formula  symmetry  case  method  remark  result  lab value
Li2NiO2  P-3m1  -  r²SCAN  -  net spin moment 0.0 Bohr magnetons per atom  -
monoclinic LiPSe₂  No. 7  -  r²SCAN  -  net spin moment 0.0 Bohr magnetons per atom  -
tetragonal Rb₂InBrCl₂  No. 139  -  optB86b-vdW  -  formation energy from the elements -1.6 eV atom⁻¹  -
rhombohedral K₂TlAgF₆  No. 146  -  the learned potential PET-MAD, at its own relaxed structure and not DFT's  -  MLIP-optimized volume 18.22 Å^3/atom; energy of formation from structural optimisation using only a machine-learning force field -2.282 eV atom⁻¹; ML-potential energy above competing phases at the potential's own optimised structure 49 meV/atom  -
orthorhombic K₂TlCl₃  No. 65  -  r²SCAN+rVV10  -  min. optical phonon freq. (Γ point) 20 cm^-1; highest zone-centre vibrational frequency including the LO shift 203 cm^-1  -
hexagonal RbBaP  No. 194  -  r²SCAN+rVV10  -  volume per atom 32 Å^3/atom  -
KAlF4  Cm  -  r²SCAN  -  formation energy from the elements -3.6 eV atom⁻¹  -
rhombohedral Pb₂DyNbO₆  No. 146  -  r²SCAN, at 0 K, by one route  -  spontaneous polarization 67.5 μC/cm2  -
tetragonal Sc₂RuHg  No. 123  -  r²SCAN  -  net spin moment 0.0 Bohr magnetons per atom  -
trigonal Ba₃Pt₂Zn₂As₄  No. 164  -  r²SCAN+rVV10  -  net spin moment 0.0 Bohr magnetons per atom  -
rhombohedral lutetium oxychloride  No. 166  -  r²SCAN+D4  -  min. optical phonon freq. (Γ point) 88 cm^-1; highest zone-centre vibrational frequency including the LO shift 567 cm^-1; smallest principal static dielectric constant 4.60  -
tetragonal La₂CuFeO₆  No. 87  -  r²SCAN+U  -  effective mass of electrons 1.24 mₑ  -
NaCuTiS3  Pnma  -  r²SCAN  -  formation energy from the elements -1.2 eV atom⁻¹  -
PrMoC2  Pnma  -  r²SCAN  -  volume per atom 15 Å^3/atom  -
K2Hf(BO3)2  R-3m  -  r²SCAN  -  crystallographic density D_x 4.44 g/cc; formation energy ΔE_cp relative to the most competing phases -40 meV/atom; E_coh per atom 6.28 eV atom⁻¹  -
tetragonal LiZr₂GaAl₄  No. 123  -  GGA-PBEsol  -  volume per atom 17 Å^3/atom  -
hexagonal Zn₄InGaO₇  No. 194  -  HSE  -  calculated band gap E_g 2.8 eV  Zn4InGaO7 (amorphous): optical gap 2.85 eV (298 K, nominal target composition, film Zn content differs, Tauc plot)
rhombohedral SrZnSn₂O₆  No. 146  -  HSE  -  calculated band gap E_g 4.3 eV  -
monoclinic NaPa₂TaO₈  No. 5  -  r²SCAN+rVV10  -  volume per atom 12 Å^3/atom  -
orthorhombic CsAuSe  No. 63  gap: own, wavelength: 589, thickness: 500  r²SCAN+rVV10  -  optical anisotropy Δn (589 nm) 0.560  -
rhombohedral Cs₂Bi₂GeTe₅  No. 160  -  r²SCAN+rVV10  -  crystallographic density D_x 6.21 g/cc; formation energy ΔE_cp relative to the most competing phases 35 meV/atom; E_coh per atom 2.90 eV atom⁻¹  -
orthorhombic W₂MoTe₂Se₄  No. 38  -  r²SCAN+D4  -  minimum splitting between the top two valence bands near the VBM 0.45 eV; effective hole mass m_h* along the direction of smallest mass 0.57 mₑ; maximum eigenvalue of the hole effective-mass tensor 6.22 mₑ; VB1–VB2 splitting at the VBM 1.04 eV; larger of the average electron and hole effective masses 1.23 mₑ  -
tetragonal ScCuH  No. 129  -  phonons alone in r²SCAN, at 300 K  -  electron MFP at room temperature from r²SCAN 8.3 nm  -
Pt2Ga3  P-3m1  -  r²SCAN  -  crystallographic density D_x 12.17 g/cc; formation energy ΔE_cp relative to the most competing phases 20 meV/atom; E_coh per atom 4.62 eV atom⁻¹; electronic density of states at the Fermi level N(E_F) 0.25 per eV per atom  -
tetragonal Ca₂ZnSi₂O₇  No. 113  -  r²SCAN  -  formation energy from the elements -3.0 eV atom⁻¹  -
cubic Ra₂Pt  No. 227  -  linear response in PBEsol  -  electron-phonon coupling constant 0.30  -
monoclinic vanadium antimonate  No. 9  -  r²SCAN+rVV10  -  crystallographic density D_x 4.75 g/cc; E_coh per atom 5.27 eV atom⁻¹  VSbO4 (P42/mnm): density 5980 kg/m³, or 5.98 g/cm³
CsSiH3  P21/m  -  r²SCAN+rVV10  -  crystallographic density D_x 2.67 g/cc; formation energy ΔE_cp relative to the most competing phases 59 meV/atom; E_coh per atom 2.74 eV atom⁻¹  -
rhombohedral LiTaWO₆  No. 146  -  r²SCAN  without LO-TO splitting  maximum zone-center phonon frequency (no LO-TO splitting) 989 cm^-1  -
K2BeGeSe4  I-42m  -  at 0 K, r²SCAN+rVV10  -  largest component of the clamped Pockels tensor 5.89 pm/V; largest n³r at constant strain 63.8 pm/V; clamped (n³r/ε)_max with ε along the field 8.17 pm/V  -
tetragonal Sr₂Mn₂OSe₂F₂  No. 139  -  r²SCAN  -  crystallographic density D_x 5.10 g/cc; formation energy ΔE_cp relative to the most competing phases -9 meV/atom; E_coh per atom 4.77 eV atom⁻¹  -
monoclinic Tl₃SrCl₅  No. 8  -  r²SCAN+rVV10  -  crystallographic density D_x 5.32 g/cc; E_coh per atom 3.46 eV atom⁻¹  -